First-principles data

crystal; space group; measured; method; result
orthorhombic lead(IV) oxide; Pnnm; PbO2 (plattnerite, P42/mnm): formation enthalpy = -277.4 kJ/mol (298.15 K); r2SCAN; E_form -0.95 eV atom⁻¹
tetragonal HfPa₂CaO₈; P4̄2m; -; r2SCAN; total magnetic moment per atom 0.00 μ_B/atom
orthorhombic Ir₅Co₂Ge; Amm2; -; r2SCAN; E_form 0.06 eV atom⁻¹
orthorhombic AlRu₉Zr₂C₃; Pmmm; -; r2SCAN; E_form -0.28 eV atom⁻¹
triclinic Al₅O₁₀As; P1; -; r2SCAN; "density 3.97 g/cc; decomposition energy (negative if stable) 29 meV atom⁻¹; atomization energy per atom 5.93 eV atom⁻¹"
trigonal Zn₁₄AgTlS₁₆; P3m1; -; r2SCANh; density 4.45 g/cc
tetragonal In₉RbAs₈Te₂; I4̄m2; -; r2SCAN+rVV10; "density 5.48 g/cc; decomposition energy (negative if stable) 11 meV atom⁻¹; atomization energy per atom 3.16 eV atom⁻¹"
monoclinic MgBF₅; C2/c; -; r2SCAN+rVV10; "elastic shear modulus 27 GPa; Young's modulus E 66 GPa"